r2SCAN gives zincblende MgSe a band edge's slope at 300 K (conduction edge at a fixed lattice) of -0.37 meV/K, a band edge's zero point shift (conduction edge at a fixed lattice) of -57 meV and a band edge's shift at 300 K (conduction edge at a fixed lattice) of -138 meV.
r2SCAN predicts that Ag3P11 in Cm has a band edge's slope at 300 K (valence edge at a fixed lattice) of 0.01 meV/K, a band edge's zero point shift (valence edge at a fixed lattice) of 4 meV and a band edge's shift at 300 K (valence edge at a fixed lattice) of 7 meV.